Simulation summary

We ran hybrid DFT (HSE06) on a (001)-oriented Ba$_{2}$CuP$_{2}$O$_{8}$ surface (space group C2/m, monoclinic) (13.2 Å slab) (remark: not the ground state) and found that its surface formation energy is 0.33 J m⁻².

When a (110)-oriented TiCo$_{2}$Sn surface (space group P4/mmm, tetragonal) (4.3 Å slab) is calculated with DFT (PBEsol) (remark: doubtful), the DOS within ~0.2 eV of E$_{F}$ is 0.785 states/eV per atom.

When CrPd$_{3}$Cu$_{3}$ (space group P6$_{3}$/m, hexagonal) is calculated with DFT (PBEsol) (remark: not the ground state), the minimum optical phonon frequency ω$_{min}$ at the Γ point (imaginary modes negative) is 99.20 cm-1.

When a (11$\bar{2}$0)-oriented Sc$_{4}$Zn$_{3}$Al surface (space group R$\bar{3}$m, rhombohedral) (7.0 Å slab) is calculated with DFT (PBEsol), the DOS within ~0.2 eV of E$_{F}$ is 0.942 states/eV per atom.